NaCl-type CaO with 4 Sr substituted for Ca per 16 formula units (a single unstressed quasi-random cell) was studied in PBEsol (remark: not checked against measurements), where its formation energy with respect to 0.75 rocksalt CaO + 0.25 rocksalt SrO equals 49.9 meV per formula unit. Within optB88-vdW//rev-vdW-DF2, the reaction 1/3 ScSi(s) + SiH3Cl(g) → 1/3 ScCl3(s) + 4/3 Si(s) + 3/2 H2(g) (remark: not checked against measurements) is found to have an electronic contribution to the reaction energy of -1.24 eV, a Gibbs free energy of reaction at 200 °C and 1 bar partial pressure of each gas of -1.34 eV, a Gibbs free energy of reaction at 300 °C and 1 bar partial pressure of each gas of -1.36 eV and a Gibbs free energy of reaction at 400 °C and 1 bar partial pressure of each gas of -1.38 eV. CH<sub>3</sub>CH<sub>2</sub>OH* dissociation to CH<sub>3</sub>CHOH* and H* on the Ir(111) surface at a Cp precoverage of 1.9 nm⁻² (periodic surface cell of 1.61 square nanometres) was studied in harmonic transition-state theory on r²SCAN+rVV10//rev-vdW-DF2 (remark: the same calculation in rev-vdW-DF2 missed its lab check on clean surfaces' barriers; the layer has a lower arrangement that the search missed; any barrier to entering the layer is left out), where its log10 of the reactive sticking coefficient at 300 °C, neglecting site blocking by the layer equals -1.6. Within rev-vdW-DF2, SiH<sub>3</sub>SiH<sub>2</sub>SiH<sub>2</sub> on the N(CH<sub>3</sub>)<sub>2</sub>-modified Mo<sub>3</sub>Si(110) slab (silicon termination, initial N(CH<sub>3</sub>)<sub>2</sub> surface density 3.7 per nm²) (periodic surface cell of 1.35 square nanometres) (remark: this method missed its lab check on clean surfaces; the layer rearranges into a higher form than its reference, and a lower one may exist; an adsorbate has partly split; the search may have missed a lower arrangement of the layer) is found to have an adsorption energy penalty vs. the clean surface (positive = weaker binding) of 0.44 eV. Within r²SCAN ΔSCF, Mg on Al's site next to Zr on Al's site in α-Al2O3 (R-3c) (charge 0, atom: Mg with 6 O at 1.90 to 2.13 Å, part of the defect) (remark: such values missed their lab check, which had only other elements; the frozen core may make Mg's shifts 10 to 20% too large) is found to have a Mg 2p binding energy minus that of magnesium substituting for aluminum in charge state -1 of 0.57 eV, an initial-state contribution to the Mg 2p core-level shift relative to substitutional Mg on the Al site in charge state -1 of 0.60 eV and a final-state contribution to the Mg 2p core-level shift relative to Mg on the Al site in charge state -1 of -0.03 eV. Within r²SCAN-D4/SMD//B3LYP-D4, the aqueous cleavage of the B-O bond of BF<sub>2</sub>-OSi(OH)<sub>3</sub> (a cluster model of borosilicate glass) by HF<sub>2</sub>⁻ with NH<sub>4</sub>⁺ (explicit solvation by 3 extra waters, 1 molar etchant in preassociated form, associative channel) (remark: this method missed its lab check; no saddle was found, so a constrained structure stands in for it) is found to have a ΔG at 25 °C from the separated reactants to the first transition state (B–F bond formation with hydrogen transfer) of 2.7 kJ/mol and a Gibbs energy ΔG of the B–O bond-breaking transition state TS3 at 25 °C referenced to infinitely separated reactants of 42.8 kJ/mol. An Al atom (bonded to 3 C, and to O of the surface) of intact adsorbed AlEt3 on clean monoclinic HfO<sub>2</sub>(001) slab (at a coverage of 0.95/nm²) was studied in r²SCAN ΔSCF on r²SCAN+rVV10 geometries (remark: its lab check passed, but had no case like this; the surface is metastable, as it has a lower form; its calibration, in a metal, may not carry over; at best metastable, as a reacted form is lower), where its Al 2p3/2 core ionization energy (relative to the vacuum level of the surface with no adsorbate, calibrated using one experimental peak) equals 78.07 eV. Within r²SCAN+rVV10//rev-vdW-DF2, the reaction Ru(PhEt)(chd)* + O* → Ru(PhEt)* + cyclo[CH(O)CH2CH2CHCHCH]* on Ru(10-11) (PhEt: ethylbenzene, chd: 1,3-cyclohexadiene) (remark: the same calculation in rev-vdW-DF2 missed its lab check; an adsorbed state has a lower form, perhaps behind a barrier; a lower path, on which other bonds change too, may exist; the path's real top is probably higher; only an estimate, as no saddle converged) is found to have a barrier height from the separately adsorbed reactants of 4.52 eV. Within PBEsol ΔSCF on r²SCAN+rVV10 geometries, an F atom (in F4HMoO; bonded to Mo; accepting an H bond from O; one of 4 alike) of the adsorbed product of the step O-MoF5* + H2O → O-MoF4(OH)* + HF (earlier: MoF6 binds at O-H and loses F as HF) on am-InGaZnO<sub>4</sub> with a surface OH concentration of 6.9 per nm² (at a coverage of 0.86/nm²) (remark: its lab check passed, but had no case like this; one small patch, and a learned potential made the glass; the surface is metastable, as it has a lower form; the product may have lower forms) is found to have a F 1s core ionization energy (relative to the vacuum level of the surface with no adsorbate, calibrated using one experimental peak) of 689.42 eV. Within LAK on r²SCAN geometries, an O atom (bonded to 3 In; 3.79 Å from the defect) at an O vacancy (charge 0; the missing O was bonded to 3 In and 1 Ga; nearest metals Ga at 1.6 Å, In at 2.0 Å, In at 2.6 Å, In at 2.6 Å and In at 3.6 Å) in amorphous In-Ga-Zn oxide (In:Ga:Zn = 3:2:1) (remark: such values missed their lab check; a learned potential made the glass) is found to have a ¹⁷O quadrupole coupling C_Q (eQV_zz/h) of 5.05 MHz. O-site N next to Li at an interstitial site in B4 ZnO (most favourable atomic arrangement for each defect charge) was studied in DD-r²SCAN (remark: not checked against measurements), where its P<sub>min</sub> (q = +1, E<sub>F</sub> at VBM), lowest principal value of the elastic dipole tensor P<sub>ij</sub> (P > 0 for expansion) equals 4.5 eV, its intermediate principal value of the elastic dipole tensor (positive = expansive) for charge state +1, Fermi level at the VBM equals 8.6 eV and its P<sub>max</sub>(q = +1, E<sub>F</sub> = E<sub>VBM</sub>), largest eigenvalue of the elastic dipole tensor (positive = expansion) equals 8.7 eV. One impact of a neutral 25 eV Ar atom on Si(100)-(2×1), with one H on each dimer atom, after adding 5.1 HCl per nm² (incident along the normal, aimed at a point 0.1 Å from the highest Si atom, on a line that passes 1.65 Å from Cl 1.1 Å above the top and 0.10 Å from Si at the top, slab at 0 K, at the moment of the greatest force on the projectile) was studied in RPBE on r²SCAN geometries (remark: not checked against measurements; one trajectory, not a mean), where its system potential energy measured from that of the unperturbed target and the free projectile equals 13.70 eV. A Zn atom (bonded to 4 O; 3.81 Å from the defect) at an O vacancy holding two H (charge +2; as one H on metal and a hydroxyl; the missing O was bonded to 1 In, 1 Ga and 2 Zn; nearest metals Ga at 1.9 Å, Zn at 2.0 Å, In at 2.6 Å, Ga at 3.3 Å and Zn at 3.5 Å) in amorphous oxide with a metal composition of In:Ga:Zn = 1:1:4 was studied in r²SCAN (remark: such values missed their lab check; a learned potential made the glass; the structure isn't a minimum in HSE06), where its zinc-67 quadrupolar coupling C_Q equals -24.7 MHz and its asymmetry parameter η of the electric field gradient tensor equals 0.61. Within LAK ΔSCF on r²SCAN geometries, an Al atom (bonded to 4 O at 1.75 to 1.91 Å and 1 F at 1.81 Å; bonded to the added F; 3.0 Å into the amorphous Al2O3 from the electrode's outer plane) at F on O's site (1.8 Å into the amorphous Al2O3 from the electrode's outer plane) in a stack of W(110)–amorphous Al<sub>2</sub>O<sub>3</sub>–W(110) junction with O added at an areal density of 6.2 nm⁻² (remark: atoms' shifts narrowly missed their lab check; one small model of the interface; the stack has a lower, rebuilt form; includes a wider rearrangement of the stack; atoms move off their sites; the shift's zero is unsure by a few tenths of an eV; the frozen core made Al's shifts 12% off in test molecules) is found to have an Al 2p XPS chemical shift from the mean binding energy 3–5.5 Å from the metal electrode in defect-free amorphous Al<sub>2</sub>O<sub>3</sub> of -0.46 eV. Within PBEsol, the band of the O-H stretch of hydrogen-bonded OH bonded to Si (the lower in wavenumber of 2 such; one mode per cell) at the reacting site after the step O-H* + RuCpEt(CO)2 → O-Ru(C5H5)(CO)2* + C2H6 on α-cristobalite SiO<sub>2</sub>(101) surface with 4.9 single silanol groups per nm² (slab model with a cell area of 1.6 nm²) (remark: such values missed their lab check in r2SCAN+rVV10; the product may have lower forms) is found to have an ω<sub>harm</sub> of 3216 cm⁻¹. Within HISS + transition-state theory with r²SCAN prefactors, missing oxygen atom in the amorphous Ga<sub>2</sub>O<sub>3</sub> network (180-atom model no. 5) (remark: a learned potential made the glass; not checked against measurements) is found to have a log D<sub>0</sub> (base 10, D<sub>0</sub> in cm²/s) from the Arrhenius relation D = D<sub>0</sub> exp(-E<sub>a</sub>/kT), q = +2, 100 to 400 °C of -0.5. the reaction AlH3(N(CH3)3)* → AlH2(N(CH3)3)* + H* on Al/Ni-terminated NiAl(110) precovered with 1.2 iPr-amd per nm² (1.64 nm² cell, iPr-amd: N,N'-diisopropylacetamidinate) was studied in harmonic transition-state theory on RPBE//rev-vdW-DF2 (remark: may be too fast, as any rise to the separated fragments isn't counted), where its log10 k<sub>f</sub>(200 °C) in s⁻¹ equals 9.6, its log10 k<sub>f</sub>(300 °C) in s⁻¹ equals 10.2, its log10 k<sub>f</sub>(400 °C) in s⁻¹ equals 10.6 and its log10 of the reactive sticking coefficient at 300 °C, neglecting site blocking by the layer equals -5.5. Within HSE06 on r²SCAN geometries, a Zn atom (bonded to 5 O; to 4 O without the defect; 2.52 Å from the defect) at interstitial H (charge -1; as a hydroxyl; nearest metals Zn at 2.5 Å, Zn at 2.6 Å, Zn at 2.7 Å, Zn at 2.7 Å and Zn at 2.8 Å) in amorphous In-Zn oxide (In:Zn = 1:3) (remark: such values missed their lab check; a learned potential made the glass; it may ionize in a larger cell; metals trap two of the electrons, and in HSE06 such forms are almost never as stable as charge +1; includes a lasting rearrangement of the glass) is found to have a zinc-67 quadrupolar coupling C_Q of 25.8 MHz. Within DD-r²SCAN, a substitutional Co dopant in C (Fd-3m) (N↑ − N↓ equivalent to 2 μB at q = -1 and 3 μB at q = -2) (remark: such values missed their lab check) is found to have a Franck–Condon relaxation energy in charge state -1 after a vertical transition from charge state -2 of 0.22 eV, a S<sub>HR</sub> in charge state -1, from the geometry of charge state -2 of 3.9, an effective phonon energy at charge -1, -1/-2 configuration coordinate of 56 meV, a Franck–Condon relaxation energy in charge state -2 after a vertical transition from charge state -1 of 0.23 eV, a S<sub>HR</sub> in charge state -2, from the geometry of charge state -1 of 4.0 and an effective phonon energy at charge -2, -1/-2 configuration coordinate of 57 meV. Antimony atoms randomly occupying tantalum lattice sites in Ta (Im-3m) (c = 3.0/100 per lattice site, no phonons, direction-averaged) was studied in PBEsol + Kubo-Greenwood, where its ρ<sub>0</sub> equals 20.1 μΩ cm and its residual electrical resistivity normalized by defect concentration equals 6.7 μΩ cm per % of sites. Within HSE06, interstitial O near the interface of SiO2 on Si0.5Ge0.5(001) strained to Si (0.8 Å into the Si0.5Ge0.5 from interface 2, bonded to 2 Si at charge 0, bonded to 2 Si at charge -2) (remark: one site in one model; the defect moves or rebonds away from this site; its depth differs with its charge) is found to have a net spin moment of the cell at charge -1 of 1 μB, a length of the shortest bond formed by the O atom, with Si, charge state -1 of 1.628 Å, an IAO-based partial atomic charge on O at total charge -1 of -0.90 e and a maximum on-site spin moment from Hirshfeld partitioning, on Ge, charge state -1 of 0.45 μB. Within LAK on r²SCAN geometries, a Ga atom (bonded to 4 O at 1.84 to 1.89 Å) in amorphous Ga-Zn-O with Ga:Zn = 5:1 (quenched, defect-free, sample ID 4) (remark: such values missed their lab check; a learned potential made the glass) is found to have a C_Q (e²qQ/h) of ⁷¹Ga of 12.2 MHz. an unsupported (011) nanosheet comprising 8 cationic layers of orthorhombic Pca21-ZrO<sub>2</sub> (polar axis c, with 1 × (O added as a peroxide) on each face per 38 Å² cell, faces named by its polarization as cut) was studied in PBEsol on r²SCAN+rVV10 geometries (remark: not checked against measurements; the film left that phase as it relaxed, and what it became depends on the search; the bare film is only metastable), where its oxygen adsorption energy E<sub>ads</sub> per adatom in the peroxo configuration, with respect to the clean film and O<sub>2</sub> (exothermic if negative) equals -0.875 eV. TaAl<sub>3</sub> (I4/mmm) (TiAl3-type (D022) structure, pulled in tension along [100] under a constant hydrostatic pressure of 8 GPa, other stresses allowed to relax, with stress and strain zeroed at the pressurized state) was studied in r²SCAN (remark: past the first instability in r2SCAN), where its tensile Cauchy stress σ at a strain of 17.5% equals -1.44 GPa.